When Y$_{2}$Ir$_{2}$Si$_{2}$C in C2/m is calculated with r²SCAN, the 4d-projected local density of states at the Fermi level per eV per yttrium atom is 0.55, the 5d-projected local density of states at the Fermi level per eV per iridium atom is 0.44, the 3p-projected local density of states at the Fermi level per eV per silicon atom is 0.21 and the 2p-projected local density of states at the Fermi level per eV per carbon atom is 0.21.
We ran r²SCAN on Sr$_{3}$Ir$_{3}$Si$_{2}$ in Pnma and found that its 4d-projected local density of states at the Fermi level per eV per strontium atom is 0.27, its 5d-projected local density of states at the Fermi level per eV per iridium atom is 0.42 and its 3p-projected local density of states at the Fermi level per eV per silicon atom is 0.38.
When LaMg$_{9}$Zn$_{3}$ in C2/m is calculated with r²SCAN, the 5d-projected local density of states at the Fermi level per eV per lanthanum atom is 0.99, the 4f-projected local density of states at the Fermi level per eV per lanthanum atom is 0.092 and the 3d-projected local density of states at the Fermi level per eV per zinc atom is 0.004.
When Cs2BeI5 in Cm is calculated with r2SCAN+rVV10, the 5p-projected local density of states at the Fermi level per eV per iodine atom is 0.11.